Computed values

bare TiN(100) surface, F atom (in F5W; bonded to W) of the adsorbed product of the step WF6 → WF5* + F*, coverage 0.86 per nm² / r2SCAN+rVV10 (remark: the program warned about the relaxation's electronic state; the product may have lower forms) / bond length d(F-W): 1.88 angstrom / height above the topmost non-hydrogen atom of the adsorbate-free surface: 3.9 angstrom
aminated m-HfO2(001) with 3.8 bridging NH2/nm² and 3.8 bridging OH/nm², F atom (in F5W; bonded to W, and to Hf of the surface) of reacted WF6 (split into F5H2NW (with NH2 from the slab, on Hf and O) and F (on Hf)), coverage 0.95 per nm² / r2SCAN+rVV10 (remark: the surface is metastable, as it has a lower form; other products may be lower) / bond length d(F-W): 2.10 angstrom / F–Hf bond length to the surface: 2.18 angstrom / height above the topmost non-hydrogen atom of the adsorbate-free surface: 0.9 angstrom